1. NbW3Ti2C3 (P3m1), same cell size and shape as NbW3Mo2C3: DFT-PBEsol room-temperature resistivity 32.3 uOhm cm
2. Zr4Mo (I4/m): DFT (r2SCAN) room-temperature resistivity 69.5 uOhm cm
3. Y2ScZn3 (P4/mmm): DFT (r2SCAN) room-temperature resistivity 42.8 uOhm cm
4. Sr2IrZn (Amm2): DFT (r2SCAN) room-temperature resistivity 22.8 uOhm cm
5. rock-salt HfN (Fm-3m), +5.4% shear deformation between [110] and [001]: DFT-PBEsol room-temperature resistivity 11.1 uOhm cm [experimental value: unstrained HfN (rock-salt, Fm-3m): resistivity 33 μΩ cm (bulk, approximate)]
6. Sc2GeTe (R-3m): DFT (r2SCAN) (remark: doubtful) room-temperature resistivity 25.7 uOhm cm
7. HfZrMoAu (F-43m): DFT-PBEsol room-temperature resistivity 19.5 uOhm cm
8. MoTaNb2W4 (C2/m): DFT-PBEsol room-temperature resistivity 4.6 uOhm cm
9. Ca4GeAs (P4/mmm), same cell size and shape as Ca4SnAs: DFT-PBEsol room-temperature resistivity 39.6 uOhm cm
10. ScZrPd4Ga2 (P-6m2): DFT-PBEsol room-temperature resistivity 31.8 uOhm cm
11. PtRh2 (P-3m1), on the lattice of PtPd2: DFT-PBEsol room-temperature resistivity 8.5 uOhm cm
12. BaLaIr2Ge2 (P4mm): DFT (r2SCAN) room-temperature resistivity 113.2 uOhm cm